Compound	Space group	System	Theory	Remark	Result
TiRuNi2Si8	Cmmm	at 8 GPa	DFT (PBE)	-	density of states within about 0.4 eV of the Fermi level 0.298 states/eV per atom
Ag₉InSnSb	P4mm, No. 99	+0.8% uniaxial deformation along [110]	DFT (PBEsol)	-	density of states within about 0.4 eV of the Fermi level 0.310 states/eV per atom
CoNi₄Si₁₀	I4/m, No. 87	(001) plane strained biaxially by -1%	LAK	-	density of states within about 0.4 eV of the Fermi level 0.174 states/eV per atom
WFe	Cmmm	-3.6% biaxial strain in the (001) plane	DFT (LDA)	-	density of states within about 0.4 eV of the Fermi level 0.832 states/eV per atom; largest spin moment on one atom 1.869 μB
NbCr₄MoC₆	P-6m2, No. 187	-	DFT (PBEsol)	-	density of states within about 0.4 eV of the Fermi level 0.410 states/eV per atom
Hf₄CN₂	Cmme, No. 67	pressurized to 10 GPa	DFT (PBE)	-	density of states within about 0.4 eV of the Fermi level 0.466 states/eV per atom
TiSn3S4Te4	R3m	-	DFT (PBEsol)	-	density of states within about 0.4 eV of the Fermi level 0.391 states/eV per atom
InGaNAs	Pm, No. 6	-	DFT (PBEsol)	-	density of states within about 0.4 eV of the Fermi level 0.109 states/eV per atom
Si₂CGe	P3m1, No. 156	-1.5% uniaxial deformation along [0001]	DFT (PBE)	-	density of states within about 0.4 eV of the Fermi level 0.165 states/eV per atom; energy relative to the unstrained cell 1.981 meV/atom; uniaxial stress, positive in tension -3.007 GPa
Hf4Se5Te3	Cm	Cm order with 33% unlike pairs	PBE+D3(BJ)	-	density of states within about 0.4 eV of the Fermi level 0.201 states/eV per atom
RbCr₂O₆	Fd-3m, No. 227	-	PW91	-	density of states within about 0.4 eV of the Fermi level 0.457 states/eV per atom
MgCd2CoO4	Cm	-3% uniaxial strain along [001]	DFT (PBEsol)	-	density of states within about 0.4 eV of the Fermi level 0.328 states/eV per atom; largest spin moment on one atom 2.212 μB; energy relative to the unstrained cell 3.028 meV/atom; uniaxial stress, positive in tension -2.158 GPa
TiRuCN	Cm, No. 8	-	DFT (PBEsol)	-	density of states within about 0.4 eV of the Fermi level 0.359 states/eV per atom
NbW₃S₂Se₆	P3m1, No. 156	(0001) plane strained biaxially by +1.2%	GFN1-xTB (tight binding)	-	density of states within about 0.4 eV of the Fermi level 0.343 states/eV per atom; energy relative to the unstrained cell 2.929 meV/atom; mean in-plane stress, positive in tension 2.116 GPa
Hf2TiMoO8	P2	-	DFT (PBEsol)	-	density of states within about 0.4 eV of the Fermi level 0.314 states/eV per atom; spin polarisation near the Fermi level 81.89 %; largest spin moment on one atom 1.440 μB
Al₃NAsSb	P3m1, No. 156	at the lattice parameters of Ga₃NAsSb	DFT (r2SCAN)	-	density of states within about 0.4 eV of the Fermi level 0.114 states/eV per atom
Hg₂Sb₂Te₅	P3m1, No. 156	ordering with P3m1 symmetry, 43% of pairs unlike	DFT (r2SCAN)	-	density of states within about 0.4 eV of the Fermi level 0.408 states/eV per atom
Mo₃C	Pnma, No. 62	-	LAK	-	density of states within about 0.4 eV of the Fermi level 0.522 states/eV per atom
WMo₂VS₈	Pmm2, No. 25	(001) plane strained biaxially by +1.5%	PBE+D3(BJ)	-	density of states within about 0.4 eV of the Fermi level 0.246 states/eV per atom; energy relative to the unstrained cell 3.215 meV/atom; mean in-plane stress, positive in tension 2.055 GPa
W5Ge3	P63/mcm	-	DFT (r2SCAN)	-	density of states within about 0.4 eV of the Fermi level 0.663 states/eV per atom
ZrTi₃Ge₄Si₄	C2, No. 5	-	DFT (PBEsol)	-	density of states within about 0.4 eV of the Fermi level 0.359 states/eV per atom
NbW₃S₅Se₃	Pm, No. 6	-	DFT (LDA)	doubtful	density of states within about 0.4 eV of the Fermi level 0.264 states/eV per atom
VSn₃S₈	P2/m, No. 10	-	DFT (PBEsol)	-	density of states within about 0.4 eV of the Fermi level 0.332 states/eV per atom; spin polarisation near the Fermi level 45.27 %; largest spin moment on one atom 0.712 μB
AlB₅P₆	P-62m, No. 189	pressurized to 2 GPa	PBE+D3(BJ)	doubtful	density of states within about 0.4 eV of the Fermi level 0.083 states/eV per atom
Mg₂Nb	Fddd, No. 70	-	DFT (PBE)	-	density of states within about 0.4 eV of the Fermi level 0.797 states/eV per atom
Si₆C₅Ge	Cm, No. 8	[001] axis strained by +1.6%, remaining dimensions unchanged	DFT (PBEsol)	-	density of states within about 0.4 eV of the Fermi level 0.088 states/eV per atom; energy relative to the unstrained cell 3.116 meV/atom; uniaxial stress, positive in tension 5.339 GPa
Mn₂PBr	Cm, No. 8	at the lattice parameters of Mn₂PCl	DFT (PBE)	-	density of states within about 0.4 eV of the Fermi level 0.455 states/eV per atom; largest spin moment on one atom 3.504 μB
Pb₃Si₃C₄Ge₂	P3m1, No. 156	-1% uniaxial deformation along [1-100]	DFT (LDA)	-	density of states within about 0.4 eV of the Fermi level 0.184 states/eV per atom
HfNbTi₂O₈	Pmmm, No. 47	(001) plane strained biaxially by +1%	DFT (PBEsol)	-	density of states within about 0.4 eV of the Fermi level 0.418 states/eV per atom; energy relative to the unstrained cell 3.643 meV/atom; mean in-plane stress, positive in tension 5.418 GPa
HfNbSiGeO8	Cm	-	DFT (PBEsol)	-	density of states within about 0.4 eV of the Fermi level 0.250 states/eV per atom
Nb3V3S8	Pm	+2.4% biaxial strain in the (100) plane	WC	-	density of states within about 0.4 eV of the Fermi level 0.513 states/eV per atom
Sn₃GeTe₈	P2/m, No. 10	-	rev-vdW-DF2	-	density of states within about 0.4 eV of the Fermi level 0.633 states/eV per atom